HSE06-D3(BJ)//r2SCAN+rVV10 predicts that the reaction Hf(NMe2)4 → HfC8H24N4(H)* (in which the surface's O-H bond parts, with what it took from the surface in brackets; Hf(NMe2)4 = tetrakis(dimethylamido)hafnium) at a full inhibitor layer of acetylacetone (enol) (bound by Hacac + OH* → C5H7O2* + H2O; 3.3 per nm²), less one molecule per cell, on amorphous HfO2 with 6.7 OH/nm² (cell footprint 1.19 nm²) (remark: not checked against measurements; one patch of a glass that a learned potential made) has a reaction energy to the adsorbed products, relative to the separated reactants of -0.78 eV. r2SCAN+rVV10 gives a free-standing (001) film of 6 cation layers cut from polar orthorhombic (Pca21) Hf0.5Zr0.5O2 (polar axis c, Hf and Zr in alternate planes, with 1 × (O replaced by 2 Cl) on each face per 26 Å² cell, faces named by its polarization as cut) (remark: not checked against measurements; the film left that phase as it relaxed, and what it became depends on the search; the k-mesh can miss a band edge) an ionization energy at the positive polar face of 7.55 eV, an ionisation energy at the polarisation's negative face of 7.63 eV, an E_ea (positively polarised face) of 4.27 eV, an E_vac − E_CBM at the negative polar face of 4.34 eV and a calculated band gap (counting any surface states) of 3.3 eV. r2SCAN + Landauer transport predicts that the Mo (bcc)/Rh (fcc) heterojunction with (110)/(111) interface planes (written bottom/top, 9:11 surface unit cells matched, mismatch strain up to 2.2%, each crystal twisted by 5° from the previous one (close-packed rows)) (remark: this method missed its lab check; an idealized interface) has a resistance-area product of 0.936 fΩ m², a mean reflection coefficient for electrons arriving from the bottom Mo layer of 44.4 %, an average probability that an electron coming from the upper Rh is reflected of 72.6 % and a ballistic Landauer conductance per unit area of 0.6250 ×10¹⁵ S/m². B3LYP-D4/C-PCM with 12 explicit outer waters predicts that aqueous [MoO(H2O)5]²⁺ (octahedral, singlet) (remark: a structure keeps a stray imaginary mode) has an average Mo–O(oxo) bond length of 1.679 Å, an average Mo–O distance to the coordinated water molecules of 2.177 Å, a mean number of H-bonds donated by the solute to the outer waters of 9.7 and a mean number of HOH···solute hydrogen bonds from the outer waters of 1. optB88-vdW//rev-vdW-DF2 predicts that PF3 adsorbed on the Si-terminated (112) surface of tetragonal MoSi2 precovered with Si at 15.7 nm⁻² (1.65 nm² of surface per periodic cell) (remark: the same calculation in rev-vdW-DF2 missed its lab check on clean surfaces; the search may have missed a lower arrangement of the layer; the layer is metastable) has an adsorbate binding energy (negative = attractive) of -0.54 eV. ωB97M-V//r2SCAN+rVV10 gives Mo(CO)6 adsorbate on a dried a-SiO2 slab with strained, exposed Si and 1.4 free OH groups/nm² (molecular adsorption, coverage 0.69 nm⁻²) (remark: the same calculation in r2SCAN+rVV10 missed its lab check; one small patch, and a learned potential made the glass; the surface is metastable, as it has a lower form) an electronic adsorption energy ΔE_ads, exothermic negative of -0.71 eV. r2SCAN+rVV10 gives the reaction MeSH → SMe* + H* (by S-H scission, on the surface's metal atoms; MeSH = methanethiol) on bare TiN(100) (1.16 nm² cell) (remark: a structure isn't fully relaxed) a d_TS(S–H) of the bond cleaved in the reaction of 1.77 Å, a lower bound on the imaginary frequency of the transition state of 1006 cm⁻¹ and a zero-point vibrational energy (ZPVE) correction to the transition-state energy vs separated reactants of -0.12 eV. DFT-PBEsol gives the band of the Si-C stretch of CH2 bonded to C and Si (mixed with the skeletal bend at Si bonded to C, two Cl and N; 2 modes per cell) at the reacting site after the step N-H* + Si(nPr)Cl3 → N-Si(nPr)Cl2* + HCl on (0001) surface of β-Si3N4 bearing 6.0 NH2 and 6.0 NH per square nanometer (cell covering 1.5 square nanometres) (remark: not checked against measurements; the product may have lower forms) an IR intensity per cell with the field normal to the surface of 0.2 km/mol. DLPNO-CCSD(T)/CBS//B3LYP-D4 plus ωB97M-V/SMD solvation with no outer waters predicts that the aqueous equilibrium [Cu(H2O)4]⁺ + S2O3²⁻ ⇌ [Cu(S2O3)(H2O)3]⁻ + H2O (ligand, in any protonation state: thiosulfate) (remark: the same calculation in ωB97M-V/SMD missed its lab check; the method's mean absolute error on like measurements is 9.5 log units) has a common logarithm of the equilibrium binding constant at 25 °C of 15.7. DFT-r2SCAN predicts that an O atom (bonded to 4 In; 3.33 Å from the defect) at interstitial H (charge +1; as a hydroxyl; nearest metals In at 2.6 Å, Zn at 2.6 Å, In at 2.7 Å, In at 2.9 Å and In at 3.0 Å) in amorphous In-Zn-O with In:Zn = 1:1 (remark: not checked against measurements; a learned potential made the glass; includes a lasting rearrangement of the glass; without the cell's charged background, about 0.2 eV higher per unit of positive charge; with the core hole its sign may differ) has an initial-state O 1s core-level binding energy shift relative to the O average in the defect-free film of -0.06 eV and an O 1s binding energy shift in the initial-state approximation, relative to the same atom without the defect of 0.05 eV. DFT-r2SCAN gives N on O's site in amorphous In-Ga oxide (In:Ga = 1:5) (charge +1, as N bonded to an O, with O bonded to Ga at 1.91 Å, and N bonded to Ga at 1.91 Å, Ga at 1.92 Å, In at 2.32 Å) (remark: a learned potential made the glass) an O-N bond length of 1.528 Å, a highest harmonic wavenumber of the defect with the host atoms frozen of 772 cm⁻¹, a Bader charge q_Bader of that O of -0.86 e and a Bader charge q_Bader of that N of -0.92 e. HSE06 (partly with r2SCAN force constants) + T-matrix and Boltzmann transport predicts that Be on Si's site in diamond cubic Si (space group Fd-3m) (charge -2, no free-carrier scattering) (remark: the same calculation in r2SCAN missed its lab check on dopants that give free carriers) has a defect density threshold for 10% suppression of κ_ph at T = 300 K of 4.4e+19 per cm³ and a defect density threshold for 50% suppression of κ_ph at T = 300 K of 6.3e+20 per cm³.